Simulation summary

Calculations on (ethylcyclopentadienyl)(pyrrolyl)ruthenium adsorbed on a full inhibitor layer of butanethiol (bound by BuSH → C4H9S* + ½ H2; 6.1 per nm²) on bare Cu(111) (1.48 nm² cell) with r²SCAN+rVV10 yield a d(N_mol···H_inh), shortest of 2.47 angstrom, a height of the precursor's Ru relative to the undisturbed layer's topmost non-H atom of 4.5 angstrom and a net molecular charge in the adsorbed state (Bader partitioning) of 0.00 e.

Calculations on tetrakis(dimethylamido)hafnium adsorbed on a full inhibitor layer of aniline (bound by aniline → C6H6N* + ½ H2; 3.3 per nm²), less one molecule per cell, on pristine Ru(10$\bar{1}$0) (0.92 nm² cell) with r²SCAN+rVV10 (remark: crowded by its periodic images; r2SCAN+rVV10's magnetism here may be an artefact) yield a d(N_mol···H_inh), shortest of 2.39 angstrom, a height of the precursor's Hf relative to the undisturbed layer's topmost non-H atom of 3.0 angstrom and a net molecular charge in the adsorbed state (Bader partitioning) of 0.04 e.

With r²SCAN+rVV10, we obtain for tetrakis(dimethylamido)hafnium adsorbed on a full inhibitor layer of butanethiol (bound by BuSH → C4H9S* + ½ H2; 6.1 per nm²), less one molecule per cell, on pristine W(110) (1.48 nm² cell) (remark: the reference layer relaxed to a lower form) a d(N_mol···H_inh), shortest of 2.60 angstrom, a height of the precursor's Hf relative to the undisturbed layer's topmost non-H atom of 3.1 angstrom and a net molecular charge in the adsorbed state (Bader partitioning) of 0.01 e.